First-principles data

H-covered 2×2 GaN(0001) with adsorbed N adatoms, neutral Sc atom on Ga's site, surface supercell of 1.05 nm²
functional: RPBE//r2SCAN+rVV10
remark: r2SCAN+rVV10 missed its lab check
segregation energy from the fifth atomic layer to the top atomic layer (a covered site) (negative if favourable): 0.71 eV
segregation energy from the fifth atomic layer to the top atomic layer (a site that bears an adatom) (negative if favourable): -0.62 eV
segregation energy from the fifth atomic layer to the third atomic layer (negative if favourable): -0.66 eV

hydrogen-covered GaN(0001), neutral Be atom on Ga's site, θ(H) = 3/4, in-plane cell area 1.05 nm²
functional: HSE06-D3(BJ)//r2SCAN+rVV10
remark: r2SCAN+rVV10 missed its lab check; the polar slab has an unscreened field
segregation energy from the fifth atomic layer to the top atomic layer (a covered site) (negative if favourable): -0.58 eV
segregation energy from the fifth atomic layer to the top atomic layer (a threefold site) (negative if favourable): -0.60 eV
segregation energy from the fifth atomic layer to the third atomic layer (negative if favourable): -0.06 eV